ordered ZrMo0.5W0.5N2 (P-6m2), superlattice, 1/1 stacking by r²SCAN => cell volume per atom 13 Å³/atom
Pd4SiGe3 (Pm) by GGA-PBEsol => cell volume per atom 16 Å³/atom